{"compound": "HfO2", "space_group": "Pca21", "system": "Mg on Hf's site next to interstitial H, charge -1, C1 symmetry, local vibrational mode: the 2nd highest of 2, a bend or wag of H across its bond to O", "method": "r²SCAN", "mode kinetic energy fraction on the defect H": 0.92, "fraction of the mode's kinetic energy on a nearby Mg atom": 0.02}
{"compound": "a rearranged form of α-cristobalite SiO2(101) with NH2, after adsorbing 0.6 HF per nm²", "system": "1.63 nm² cell", "method": "r²SCAN+rVV10", "remark": "from a provisional projection; the surface is metastable, as it has a lower form", "mean F-Si ICOHP for added F bonded to 1 Si [eV]": -8.84, "mean ICOBI per F–Si bond, added F with 1 Si neighbours": 0.65}